Simulation summary

- BaGe2S5 (P31m, no. 157): r2SCAN+rVV10 density 3.81 g/cm³, energy above competing phases 32 meV/atom, cohesive energy 4.19 eV/atom; vs measured: BaGe2S5 (cubic, Fd-3m): density = 3.55 g/cm³ (calculated from X-ray cell)